Computed values

CaMg2Pt in Cmcm / DFT-r2SCAN / mean Bader charge (Ca) 1.34 e / mean Bader charge (Mg) 1.09 e / mean Bader charge (Pt) -3.53 e
K3AgF7 in Cm / r2SCAN shifted to the HSE06 gap / theoretical onset above band gap 0.13 eV / onset of direct absorption at 10 per μm 2.23 eV / direct absorption at 589 nm 0.76 per μm / efficiency of an ideal solar cell 0.5 μm thick by direct absorption 13.3 %
NiTaO4 in P2/c / r2SCAN+U / electron mass (at 12° from [101]) 0.50 m_e / electron mass (along b) 0.75 m_e / electron mass (at 5° from [10−1]) 6.7 m_e
Sc6MgSn in P4/mmm / DFT-r2SCAN / electrons per atom (filled shells, Sc 3d) 1.9 / band centre from the Fermi level (filled shells, Sc 3d) -1.03 eV / electrons per atom (filled shells, Sn 5s) 1.4 / band centre from the Fermi level (filled shells, Sn 5s) -7.95 eV / electrons per atom (filled shells, Sn 5p) 3.5 / band centre from the Fermi level (filled shells, Sn 5p) -2.66 eV
Fr2NaPbF6 in Fm-3m / DFT-HSE06 / theoretical band gap 1.26 eV
RbCuI2Br6 in P-1 / r2SCAN+rVV10 / distance to the next valence band 0.05 eV
2H-chromium diselenide / r2SCAN+rVV10 / hole mass (in the ab plane) 1.6 m_e / hole mass (along c) 0.69 m_e
TlHgBrF2 in P21/m / r2SCAN+rVV10 / volume 21.6 Å³/atom
CrIrGa2 in Fm-3m / r2SCAN + SOC / orbital moments (spins along a, Cr) 0.016 μB / orbital moments (spins along a, Ga) 0.003 μB
Ni5Pt in P4/mmm / DFT-r2SCAN / states at Fermi level with spin-orbit coupling 1.31 per eV per atom / cohesive energy with spin-orbit coupling 4.66 eV/atom
TlAgMnCl5 in P-1 / r2SCAN+U+rVV10 / field gradient Vzz (Tl) 5.20 ×10²¹ V/m² / field gradient's asymmetry (Tl) 0.32 / field gradient Vzz (Mn) 1.18 ×10²¹ V/m² / field gradient's asymmetry (Mn) 0.44 / quadrupole coupling size (Mn) 9.44 MHz / highest NQR line (Mn) 2.74 MHz
Rh2SbO6 in P42/mnm / DFT-r2SCAN / states at the Fermi level per eV per atom of its element (Rh 4d) 0.52 / states at the Fermi level per eV per atom of its element (Sb 5s) 0.002 / states at the Fermi level per eV per atom of its element (Sb 5p) 0.017 / states at the Fermi level per eV per atom of its element (O 2p) 0.13
SrPtBi2 in Cmcm / r2SCAN+rVV10 / formation energy -0.62 eV/atom
Y2MgSn2 in Immm / DFT-r2SCAN / interband ε2 (0.5 eV) 22 / interband ε2 (0.75 eV) 16 / interband ε2 (1 eV) 15 / interband ε2 (1.25 eV) 14 / interband ε2 (1.5 eV) 16 / interband ε2 (2 eV) 17
BaLa3Au4 in Pm / DFT-r2SCAN / volume 28.8 Å³/atom
Pd2Ag2Bi in C2/m / DFT-r2SCAN / permittivity at 633 nm (ε1) -6.2 / permittivity at 633 nm (ε2) 17
RbTi5Se8 in C2/m / DFT-r2SCAN / formation energy -1.42 eV/atom
Ca6In5Sn in Cmmm / DFT-r2SCAN / unscreened plasma energy of free electrons 5.17 eV / lowest plasmon 11.38 eV / plasmonic quality −ε1/ε2 at 633 nm 0.94 / sunlight absorbed by an opaque piece 33 % / daylight through a 10 nm film 38 % / width of hyperbolic range 0.00 eV
Li2MgMn3O8 in P4332 / r2SCAN+U / theoretical band gap 2.59 eV
SrIn(PO4)2 in C2/m / DFT-r2SCAN / bulk modulus 61 GPa
Sr2ScWO6 in P-1 / r2SCAN+U shifted to the HSE06 gap / refractive index at 589 nm (at 39° from a) 2.23 / refractive index at 589 nm (at 40° from c) 2.35 / refractive index at 589 nm (at 37° from b) 2.37
V5Cr4Ru in P4/mmm / DFT-r2SCAN / elastic constant (C11) 314 GPa / elastic constant (C12) 67.4 GPa / elastic constant (C13) 73.0 GPa / elastic constant (C33) 322 GPa / elastic constant (C44) 52.9 GPa / elastic constant (C66) 66.1 GPa
La9AlGe3S21 in R3 / DFT-r2SCAN / electron mass (in the ab plane) 1.4 m_e / electron mass (along c) 0.78 m_e
K3Sm2ErS6 in C2/m / r2SCAN+rVV10 / nearest neighbours (Er–S) 2.74 Å / nearest neighbours (Sm–S) 2.81 Å / nearest neighbours (K–S) 3.16 Å